compound	symmetry	case	theory	remark	result	measured
Al₇CoTa₂Ti₂	Imm2	-1% biaxial strain in the (001) plane	SOGGA	-	magnetic moment 0.04 μB/atom	-
NbNi4Pd2Zn	P-4m2	-	LAK	-	density of states within about 0.2 eV of the Fermi level 0.690 states/eV per atom	-
SeSnTe	C2/m	-0.5% biaxial strain in the (100) plane	GGA-PBEsol	-	calculated band gap 0.00 eV	-
Fe₃O₃S₂Sr₂	Pbam	-	PET-OMat-S (machine-learned potential)	doubtful: it relaxed to a cell whose proportions differ from the given one's by over 8%; without LO-TO splitting	highest zone-center phonon 530 cm-1	-
Fe₅Ge₂	Ibam	-2% biaxial strain in the (001) plane	SevenNet-0 (machine-learned potential)	-	energy relative to the unstrained cell 4.459 meV/atom; mean in-plane stress, positive in tension -2.785 GPa	-
Ca₄S₃	R3̄m	-	LDA	-	density of states within about 0.2 eV of the Fermi level 0.251 states/eV per atom	-
CuPd₃Pt₂	P4/mmm	-	GGA-PBEsol	-	density of states within about 0.2 eV of the Fermi level 1.518 states/eV per atom; shear modulus (Hill average) 66.61 GPa; Young's modulus (Hill average) 181.9 GPa; elastic constant C11 340.5 GPa; elastic constant C12 148.2 GPa; elastic constant C13 199.4 GPa	-
BaAl2TiO6	R-3	-	HSE06+BSE	-	binding energy of the lowest direct exciton 1.470 eV; energy of the lowest bright exciton 3.747 eV; onset of strong absorption (10 per μm) 3.752 eV; reflectance at 589 nm 10.62 %; refractive index at 589 nm 1.967	-
AsK₃P₂	C2/c	-	LDA	doubtful	hole mass (harmonic mean over directions) 2.536 m_e	-
orthorhombic AgCNS	-	+3% biaxial strain in the (001) plane, other dimensions held	r²SCAN	-	electron effective mass 0.72 m_e	-
Na₂SSe₃Ta₂	P3m1	-	GGA-PBEsol	-	volume 19.2 Å³/atom	-
Hf5Sb4	I4/m	-	mBEEF	-	density of states within about 0.2 eV of the Fermi level 0.854 states/eV per atom	-
As₂GaNi₇	I4/mmm	-	MACE-MPA-0 (machine-learned potential)	-	lowest optical phonon at the zone centre (negative if imaginary) 99.27 cm⁻¹	-
PtS (platinous sulfide)	P4₂/m	-2% biaxial strain in the (100) plane	HSE	-	calculated band gap 1.18 eV	unstrained PtS (P42/mmc): optical gap = 0.8 eV (298 K)
MnPd₉Ta₂	I4/mmm	-1.2% uniaxial strain along [100]	HSE	not the ground state	volume 15.0 Å³/atom	-
CoMg₅S₆	C2/m	-	LDA	-	magnetic moment 0.25 μB/atom	-
C20H10N2	P-1	at 4.5 GPa	PET-OMAD-S+D3(BJ) (machine-learned potential)	-	lowest optical phonon at the zone centre (negative if imaginary) 62.35 cm⁻¹	-
Fe₃Ni	Immm	-	PBEsol+SOC	-	calculated band gap 0.00 eV	-
Nb2Ni5Pd5	Pmmm	-	PET-OMat-S (machine-learned potential)	-	formation energy -0.22 eV/atom	-
Mo₆Ni₇	R3̄m	+1% uniaxial strain along [1-100]	r²SCAN	-	mean transverse strain -0.354 %	-
PtS₃Se₃Sn₂	P3m1	+1.6% biaxial strain in the (0001) plane, other dimensions held	HSE06+D3	-	calculated band gap 0.93 eV	-
CoK₂Pd₂S₄	Fmmm	spins ferromagnetic	GGA-PBEsol	-	formation energy -0.72 eV/atom	-
Tl₂S₅ (dithallium pentasulfide)	C2/m	-	HSE	doubtful: it includes the strain energy of another functional's geometry	formation energy -0.01 eV/atom	-
SbSc₂Te	R3̄m	-	MACE-MPA-0 (machine-learned potential)	-	shear modulus (Hill average) 35.52 GPa; Young's modulus (Hill average) 89.09 GPa; elastic constant C11 103.9 GPa; elastic constant C12 31.31 GPa; elastic constant C13 44.67 GPa; elastic constant C33 94.36 GPa	-
MnCoZn2	I4/mmm	at 9 GPa	GGA-PBEsol	-	lattice constant a 3.588 Å; lattice constant c 7.202 Å; density 8.764 g/cm³; mean distance to the nearest neighbour 2.537 Å; shortest distance from Mn to its first shell of neighbours 2.537 Å; longest distance from Mn to its first shell of neighbours 2.542 Å	-
Co₂PtV	P4/mmm	-	GGA-PBEsol	-	volume 11.8 Å³/atom	-
Hf3Nb4N7	C2/m	-	MACE-MPA-0 (machine-learned potential)	-	bulk modulus 297 GPa	-
ordered MnSe₀.₂Te₀.₈	I4̄m2	no spin	GGA-PBEsol	-	volume 21.4 Å³/atom	-
Se₅Sn₃Te	R3	-	RPA@r2SCAN	-	formation energy -0.36 eV/atom	-
AuBa₆Ni	P3̄1c	-	PET-OMat-S (machine-learned potential)	without LO-TO splitting	highest zone-center phonon 106 cm-1	-
GeS₄Se₆Sn₄	P3m1	-	r²SCAN	-	calculated band gap 0.24 eV	-
Ba₂CuFe₂N₃	C2/c	-	MACE-MPA-0 (machine-learned potential)	-	bulk modulus 62 GPa	-